Simulation summary

Task: estimate the hybrid DFT (HSE06) result for MgAlSbTe (space group Pca21).
Answer: theoretical least direct gap 2.60 eV

Task: estimate the hybrid DFT (HSE06) result for CuHgBe2InTe5 (space group C2221, no. 20).
Answer: theoretical least direct gap 1.51 eV, theoretical band gap with spin-orbit coupling 1.29 eV, density 6.18 g/cm³ and energy above competing phases 35 meV/atom

Q: What does r2SCAN+rVV10 give for InGa3Sb4 (space group P-43m)?
A: The theoretical least direct gap is 0.19 eV.
In the lab, Ga0.75In0.25Sb (alloy, F-43m) shows a band gap of 0.5 eV (polycrystal, 300 K, electrical and optical).

Q: What does hybrid DFT (HSE06) give for wurtzite InN (space group P63mc)?
A: The theoretical least direct gap is 0.71 eV.
In experiments on InN (P63mc), the band gap is 0.69 eV (wurtzite, 298 K).

Q: What does hybrid DFT (HSE06) give for Ta2Te3O14 (space group P21/c, no. 14)?
A: The theoretical least direct gap is 2.89 eV.

Q: What does hybrid DFT (HSE06) give for LiAc2AgO4 (space group P4/mmm)?
A: The theoretical least direct gap is 3.35 eV and the theoretical band gap with spin-orbit coupling is 2.07 eV.

Task: estimate the hybrid DFT (HSE06) result for SrZnHf2O6 (space group R-3, no. 148).
Answer: theoretical least direct gap 5.81 eV

Task: estimate the DFT (r2SCAN) result for Mg3Sc2Al8Te8S10 (space group R-3m, no. 166).
Answer: theoretical least direct gap 2.82 eV and theoretical band gap with spin-orbit coupling 2.54 eV

Task: estimate the r2SCAN+U+rVV10 result for NiSiF6 (space group R-3).
Answer: theoretical least direct gap 5.29 eV

Q: What does hybrid DFT (HSE06) give for CsGdZnSe3 (space group Cmcm, no. 63)?
A: The theoretical least direct gap is 3.09 eV and the theoretical band gap with spin-orbit coupling is 2.89 eV.

Task: estimate the HSEsol result for MgCd3Te4 (space group I-42m).
Answer: theoretical least direct gap 1.94 eV, theoretical band gap with spin-orbit coupling 1.64 eV, density 5.35 g/cm³ and energy above competing phases 2 meV/atom

Q: What does hybrid DFT (HSE06) give for Na2Si7As6 (space group P21/m, no. 11)?
A: The theoretical least direct gap is 1.25 eV.

Q: What does hybrid DFT (HSE06) give for Sr4Ta2O9 (space group P-3c1, no. 165)?
A: The theoretical least direct gap is 5.79 eV, the density is 6.21 g/cm³ and the energy above competing phases is 34 meV/atom.

Task: estimate the r2SCAN+rVV10 result for CsAg2VSeS3 (space group Pna21, no. 33).
Answer: theoretical least direct gap 1.24 eV

Task: estimate the hybrid DFT (HSE06) result for PbIn15O24 (space group P2, no. 3).
Answer: theoretical least direct gap 1.17 eV, density 7.26 g/cm³ and energy above competing phases 20 meV/atom

Task: estimate the hybrid DFT (HSE06) result for Cu(BF4)F2 (space group P21/c, no. 14).
Answer: theoretical least direct gap 2.66 eV